BLYP run on 15R-SiC, strained +1.5% in shear between [11-20] and [1-100] finished: hole conductivity effective mass (directional harmonic mean) = 0.737 m0 [experiment: unstrained SiC (6H, P63mc): hole mass = 1 m_e (single overall value)]
r²SCAN run on Ca2Ta2O7 (space group Fd-3m) finished: hole conductivity effective mass (directional harmonic mean) = 1.700 m0
PBEsol run on tetragonal Li4ZrS4 (space group I-42m) finished: hole conductivity effective mass (directional harmonic mean) = 1.522 m0, isotropic shear modulus μ (Hill approximation) = 13.12 GPa, Hill-averaged Young's modulus = 33.80 GPa, elastic stiffness coefficient c11 = 59.50 GPa, elastic stiffness coefficient c12 = 14.43 GPa
r²SCAN run on R-Nb2O5, +1.2% strain applied along the [001] axis finished: hole conductivity effective mass (directional harmonic mean) = 1.940 m0, strain energy per atom = 1.059 meV atom⁻¹, uniaxial normal stress (compression negative) = 2.243 GPa
r2SCAN+D3(BJ) run on monoclinic GeH3BCl5NSi (space group P21/m) finished: hole conductivity effective mass (directional harmonic mean) = 2.581 m0
optB86b-vdW run on monoclinic C8H18N2O4 (space group C2/m), at p = 2 GPa (remark: doubtful) finished: hole conductivity effective mass (directional harmonic mean) = 3.878 m0
PBEsol run on orthorhombic Na2FeC5N6H4O3 (space group Pnnm) (remark: doubtful) finished: hole conductivity effective mass (directional harmonic mean) = 5.355 m0
GLLB-SC run on Se2S (space group P21) finished: hole conductivity effective mass (directional harmonic mean) = 1.281 m0